ordered ZnS$_{0.25}$Te$_{0.25}$Se$_{0.5}$ (#6) by Stillinger-Weber (force field) => polycrystalline transverse sound velocity 2.594 km s⁻¹, Debye temperature (elastic) 301.3 K
Na$_2$SnICl$_3$ (#38) by PET-OMat-S (machine-learned potential) => polycrystalline transverse sound velocity 1.494 km s⁻¹, Debye temperature (elastic) 159.0 K
Fe$_4$IrAl$_5$ (#123) by PBEsol => polycrystalline transverse sound velocity 3.904 km s⁻¹, Debye temperature (elastic) 565.8 K
Lu$_2$SnGeO$_7$ (#74) by MACE-MPA-0 (machine-learned potential) => polycrystalline transverse sound velocity 3.592 km s⁻¹, Debye temperature (elastic) 523.3 K
Sr$_2$Ca$_2$Pt$_2$Pd (#160) by PET-OMat-S (machine-learned potential) => polycrystalline transverse sound velocity 1.661 km s⁻¹, Debye temperature (elastic) 185.0 K
Ca4CuAg3Te4F4 (I-42m) by PET-MAD-S 1.6+D3(BJ) (machine-learned potential) => polycrystalline transverse sound velocity 1.933 km s⁻¹, Debye temperature (elastic) 237.7 K
Co$_3$IrSb$_4$P$_4$ (#1) by PET-OMat-S+D3(BJ) (machine-learned potential) => polycrystalline transverse sound velocity 3.307 km s⁻¹, Debye temperature (elastic) 428.3 K
Fe$_6$In$_2$Sn$_3$Pb (#44) by PET-OMat-S (machine-learned potential) (remark: not the ground state) => polycrystalline transverse sound velocity 2.431 km s⁻¹, Debye temperature (elastic) 304.4 K
In2GaBP4 (Pmm2) by r²SCAN => polycrystalline transverse sound velocity 3.337 km s⁻¹, Debye temperature (elastic) 404.3 K
BaCaAuO2Cl (P2/m) by SevenNet-0 (machine-learned potential) => polycrystalline transverse sound velocity 1.886 km s⁻¹, Debye temperature (elastic) 220.2 K
MnPd$_4$ (#87) by PBEsol (remark: not the ground state) => polycrystalline transverse sound velocity 2.300 km s⁻¹, Debye temperature (elastic) 316.2 K
In2GaAlS6 (C2/c) by PBEsol => polycrystalline transverse sound velocity 2.108 km s⁻¹, Debye temperature (elastic) 247.6 K